Simulation summary

compound & space group & case & functional & remark & average electron effective mass [m_e] \\
\hline
ScAlO3 & Cm & -2.4% uniaxial strain along [100] & r²SCAN & doubtful & 1.70 \\
chalcopyrite GeP2Zn & - & - & GGA-PBE & doubtful & 0.22 \\
KBiZr2O6 & Fm-3m & - & r²SCAN+SOC & - & 0.35 \\
O4ScTa & Cmc21 & - & GGA-PBEsol & - & 2.03 \\
GeO6Si2 & C222 & biaxial ε∥ = +2%, (010) plane & mBJ & - & 0.62 \\
ordered Hf0.75Zr0.25Se2 & C2/m & biaxial ε∥ = +1%, (100) plane & GGA-PBE & doubtful & 0.48 \\
ScIn3B2N6 & Cm & - & BLYP & - & 0.22 \\
Ge3N8Si2Sn & Imm2 & biaxial ε∥ = +2%, (001) plane & GGA-PBEsol & - & 0.24 \\
hexagonal BN & - & uniaxially strained by +2% along [1-100] & vdW-DF-cx & - & 0.46 \\
Li8OS3 & Pm-3m & biaxial ε∥ = +2.25%, (001) plane & GGA-PBEsol & - & 0.46 \\
HfSnO4 & I41/a & at 4 GPa & GGA-PBEsol & - & 0.38 \\
CGa2S & P3m1 & - & revTPSS & - & 0.39 \\
BGaPSb & P3m1 & - & LDA & - & 0.36 \\
Bi3GeInSe7 & P3m1 & - & LDA & doubtful & 0.16 \\
HfO6Pb2Ti & I4mm & under an applied pressure of 2.5 GPa & rev-vdW-DF2 & doubtful & 0.84 \\
ordered Ge0.25Si0.75 & Pmm2 & under an applied pressure of 3 GPa & GGA-PBE & doubtful & 0.32 \\
K2NbO6Sb & Fm-3m & - & AM05 & - & 0.33 \\
AgK5S3 & P-62m & +1.5% biaxial (0001) strain at constant perpendicular cell length & GGA-PBE & - & 0.31 \\
GaO6TaZr & P42nm & under an applied pressure of 7.5 GPa & mBJ & - & 1.31 \\
Cd5ZnS6 & R3 & - & GGA-PBE & - & 0.14 \\
B2NP & P3m1 & - & GFN1-xTB (tight binding) & - & 0.74 \\
Cl6Cs2LiLu & R-3m & uniaxially strained by +2.4% along [11-20] & GGA-PBE & - & 1.25 \\
CrCuO2 & C2/m & biaxial ε∥ = +1%, (001) plane & r²SCAN & - & 0.87 \\
ordered CdS0.5Te0.5 & Cm & - & r²SCAN+rVV10 & - & 0.11 \\